DFT results

bare β-Si3N4(0001), As atom (bonded to 3 H, and to Si of the surface) of intact adsorbed AsH3, coverage 0.67 per nm² / HSE06 ΔSCF on r2SCAN+rVV10 geometries (remark: its lab check passed, but had no case like this; the surface is metastable, as it has a lower form; its calibration, in a metal, may not carry over; at best metastable, as a reacted form is lower) / core-level As 3d5/2 binding energy (from the vacuum level of the adsorbate-free surface, calibrated to one measured line): 49.32 eV
clean GaAs(110) slab, surface As atom (bonded to Ga, and to F and Cl of the adsorbate; 2.0 Å above the adsorbate-free surface's top heavy atom) beside reacted ClF3 (split into Cl (on As), F (on As) and 2 × F (on Ga)), at a coverage of 0.74/nm² / HSE06 ΔSCF on r2SCAN+rVV10 geometries (remark: its lab check passed, but had no case like this; its calibration, in a metal, may not carry over; other products may be lower) / core-level As 3d5/2 binding energy (from the vacuum level of the adsorbate-free surface, calibrated to one measured line): 47.93 eV
clean InAs(110) slab, surface As atom (bonded to H and 3 In; 0.4 Å below the adsorbate-free surface's top heavy atom) beside the adsorbed product of the step H2O → OH* + H* (H2O dissociates at a bond to H), at a coverage of 0.64/nm² / PBEsol ΔSCF on r2SCAN+rVV10 geometries (remark: its lab check passed, but had no case like this; its calibration, in a metal, may not carry over; the product may have lower forms) / core-level As 3d5/2 binding energy (from the vacuum level of the adsorbate-free surface, calibrated to one measured line): 45.97 eV